DFT results

Q: What does r2SCAN give for Ba6PtAgIn (P312, #149)?
A: The elastic stiffness constant C11 is 25.7 GPa, the elastic stiffness constant C12 is 12.3 GPa, the elastic stiffness constant C13 is 12.0 GPa, the elastic stiffness constant C33 is 22.5 GPa, the elastic stiffness constant C44 is 7.1 GPa and the elastic stiffness constant C15 is 1.7 GPa.

Task: estimate the r2SCAN result for Pd5B2 (C2/c, #15).
Answer: elastic stiffness constant C44 75.4 GPa, elastic stiffness constant C55 64.0 GPa, elastic stiffness constant C66 30.5 GPa, elastic stiffness constant C15 4.8 GPa, elastic stiffness constant C25 0.7 GPa and elastic stiffness constant C35 -19.8 GPa

Task: estimate the r²SCAN+rVV10 result for C8H16Ba2O14 (P-1, #2).
Answer: elastic stiffness constant C44 18.0 GPa, elastic stiffness constant C55 13.4 GPa, elastic stiffness constant C66 11.2 GPa, elastic stiffness constant C14 3.7 GPa, elastic stiffness constant C15 2.3 GPa and elastic stiffness constant C16 6.4 GPa

Q: What does r²SCAN+rVV10 give for AgTeS (P1, #1)?
A: The elastic stiffness constant C45 is -2.0 GPa, the elastic stiffness constant C46 is 3.2 GPa and the elastic stiffness constant C56 is -0.4 GPa.

Q: What does r2SCAN give for LaRu2Ga2C (P4/mmm, #123)?
A: The elastic stiffness constant C11 is 329 GPa, the elastic stiffness constant C12 is 135 GPa, the elastic stiffness constant C13 is 80.1 GPa, the elastic stiffness constant C33 is 223 GPa, the elastic stiffness constant C44 is 83.2 GPa and the elastic stiffness constant C66 is 135 GPa.

Task: estimate the r²SCAN+rVV10 result for C12H12N2O16Yb2 (P-1, #2).
Answer: elastic stiffness constant C44 29.3 GPa, elastic stiffness constant C55 21.9 GPa, elastic stiffness constant C66 34.4 GPa, elastic stiffness constant C14 5.3 GPa, elastic stiffness constant C15 -20.2 GPa and elastic stiffness constant C16 -6.9 GPa

Q: What does r2SCAN give for SrAu2Ga5 (C2/m, #12)?
A: The elastic stiffness constant C46 is -10.7 GPa.

Q: What does r²SCAN+rVV10 give for sanguite (KCuCl3) (P21/c)?
A: The elastic stiffness constant C46 is 0.4 GPa.